{"formula": "ScCu2AlGa2", "sg": "Cccm", "xc": "HSE06", "remark": "doubtful: the cell and its end members may not have kept one structure", "mixing energy relative to ScCu2Al3 and ScCu2Ga3 in the P6/mmm structure [meV per atom]": -12.07}
{"formula": "BeOsSi", "sg": "I4mm", "case": "N substituting for Si, 1 in 9", "xc": "PBEsol", "calculated largest spacing between adjacent energy levels near the Fermi level [eV]": 0.295, "calculated highest occupied to lowest unoccupied eigenvalue gap [eV]": 0.000}
{"formula": "Cu3Ni2Pt", "sg": "R-3m", "xc": "EAM (force field)", "bulk modulus [GPa]": 170}
{"formula": "NiCu2O3", "sg": "Pmmn", "case": "(100) slab, d_slab = 3.9 Å", "xc": "PBEsol", "remark": "not the ground state; doubtful", "work function φ [eV]": 5.34}
{"formula": "ZrPdSn", "sg": "P63/mmc", "case": "(10-10) surface, 12.1 Å film", "xc": "vdW-DF", "remark": "doubtful: it includes the strain energy of another functional's geometry", "specific surface energy [J m-2]": 1.15}
{"formula": "Pb5S3SeTe", "sg": "Imm2", "case": "(100) slab, d_slab = 4.3 Å", "xc": "PBEsol", "valence band maximum below the vacuum level [eV]": 4.27}
{"formula": "In2Au3PdCa2", "sg": "P3m1", "case": "Sr-on-Ca substitution (SrCa) (14-fold site), 1/8 substitution", "xc": "HSE06", "substitution energy [eV]": 0.29}
{"formula": "Cd8O2SeS5", "sg": "Pm", "xc": "SevenNet-l3i5+D3(BJ) (machine-learned potential)", "polycrystalline transverse sound velocity [km s⁻¹]": 1.625, "elastic Debye temperature θ_D [K]": 192.2}
{"formula": "La2Pd4Ga3Al", "sg": "P-4m2", "case": "neutral Pd vacancy (site 3 of 3), 30-atom cell, from the pure elements", "xc": "r2SCAN+SOC", "remark": "doubtful: it includes the strain energy of another functional's geometry", "formation energy [eV]": 2.24}
{"formula": "Cu2NiSi", "sg": "I-4m2", "case": "(100) slab, d_slab = 9.0 Å", "xc": "r2SCAN+rVV10", "mean density of states in a window of roughly ±0.2 eV centred on E_F [states/eV per atom]": 0.384}
{"formula": "AlCo2W", "sg": "P4/mmm", "case": "(110) slab, d_slab = 3.8 Å", "xc": "SOGGA", "calculated energy gap [eV]": 0.00}
{"formula": "Co2Zr3Si4", "sg": "C2/m", "case": "Hf substituting for Zr (13-fold site), 1 in 9", "xc": "vdW-DF2", "substitution energy [eV]": 0.16}
{"formula": "BiSc4Se3", "sg": "Pmmm", "case": "neutral Bi-on-Sc antisite defect (BiSc) (site 3 of 3), 32-atom supercell", "xc": "r2SCAN", "mean density of states in a window of roughly ±0.4 eV centred on E_F [states/eV per atom]": 0.563}
{"formula": "PdSr2Ba6", "sg": "Fm-3m", "case": "(111) slab, d_slab = 7.2 Å", "xc": "N12", "work function φ [eV]": 2.00}
{"formula": "Mg3Ga", "sg": "Pmmn", "case": "Hg substituting for Ga, 1 in 8", "xc": "rev-vdW-DF2", "remark": "doubtful: it includes the strain energy of another functional's geometry", "substitution energy [eV]": -0.34}
{"formula": "SnRh2Ba", "sg": "P6_3/mmc", "case": "(10-10) slab, d_slab = 7.9 Å", "xc": "PET-OMAD-S (machine-learned potential)", "specific surface energy [J m-2]": 1.31}
{"formula": "Mg2Li4SiGe", "sg": "Cmm2", "case": "neutral Mg vacancy (VMg) (site 3 of 3), 32-atom supercell", "xc": "vdW-DF", "calculated highest occupied to lowest unoccupied eigenvalue gap [eV]": 0.000}
{"formula": "Cu4RhCa", "sg": "F-43m", "case": "Zn-on-Cu substitution (ZnCu), 1/16 substitution", "xc": "LDA", "mean density of states in a window of roughly ±0.4 eV centred on E_F [states/eV per atom]": 0.437}
{"formula": "Al2Ga2P3As", "sg": "Cmm2", "case": "neutral P-on-As antisite defect (PAs), 32-atom supercell", "xc": "HSE06", "calculated largest spacing between adjacent energy levels near the Fermi level [eV]": 2.063, "calculated highest occupied to lowest unoccupied eigenvalue gap [eV]": 2.063}
{"formula": "ordered Sr0.5Ca0.5Si2", "sg": "P-3m1", "case": "(11-20) slab, d_slab = 7.8 Å", "xc": "LDA", "remark": "doubtful: it includes the strain energy of another functional's geometry", "specific surface energy [J m-2]": 1.00}
{"formula": "TaNb2W2Si10", "sg": "Fmmm", "case": "(010) surface, 8.0 Å film", "xc": "r2SCAN", "mean density of states in a window of roughly ±0.2 eV centred on E_F [states/eV per atom]": 0.499}
{"formula": "Bi2Te3-type In2Te3", "case": "Ga-on-In substitution (GaIn), 1/14 substitution", "xc": "HSE06+D3(BJ)", "mean density of states in a window of roughly ±0.4 eV centred on E_F [states/eV per atom]": 0.199}
{"formula": "Ga3CdPd8", "sg": "P1", "xc": "HSE06", "calculated energy gap [eV]": 0.00}
{"formula": "Zn8Ir", "case": "slab cut parallel to the (100) plane, ~8 Å slab cut parallel to the {110} planes of the cubic parent structure", "xc": "HISS+SOC", "work function φ [eV]": 3.87}